Simulation summary

| Crystal | System | Functional | Remark | A$_{iso}$(²⁹Si) [MHz] | Anisotropic ²⁹Si hyperfine constant b (A∥ = a + 2b) [MHz] |
|---|---|---|---|---|---|
| silicon (Si) | Cr-Zn pair ($\mathrm{Cr_{i}}$–$\mathrm{Zn_{Si}}$), charge +1, spin 3/2, about C3v symmetry, nucleus: Si with 3 Si at 2.36 Å, 1 Zn at 2.55 Å and 1 Cr at 2.61 Å, 2.61 Å from the atom with the most spin, mean of 3 alike | DD-PBE0 on HSE06 geometries | may be spin-contaminated; the isotropic part lacks core polarization | 19.9 | 4.59 |
| 4H-silicon carbide | vanadium dopant on a Si site complexed with a B dopant on a C site, 4H polytype, charge -1, spin 1/2, on the quasi-cubic site of C and the quasi-cubic site of Si, about Cs symmetry, nucleus: Si with 4 C at 1.86 to 1.90 Å, 3.0 Å from the atom with the most spin, mean of 2 alike | DD-PBE0 on HSE06 geometries | a mean over unlike nuclei or directions; sensitive to the k-mesh; the isotropic part lacks core polarization | -30.3 | -1.14 |